First-principles data

1. amorphous SiOₓ with x = 1.75 (modelled as Si40O70), reaction Si-Si + NH3 → Si-NH2 + H-Si of one molecule with one Si-Si bond, at one 2.35 Å bond picked as typical, with the attacked Si bonded to 3 O and 1 Si, and the leaving Si to 3 O and 1 Si at angles of 102°, 103° and 132° to the bond, with the molecule beside it, before it reacts: r²SCAN+rVV10 (remark: the glass is a bond-switching model) distance d between the Si at the site of attack and the leaving Si 2.33 Å, distance of the molecule's nitrogen atom from the attacked silicon atom 3.34 Å, separation between the incoming molecule's N and the transferred H 1.02 Å, distance d(Si–H) between the leaving and transferred atoms 3.09 Å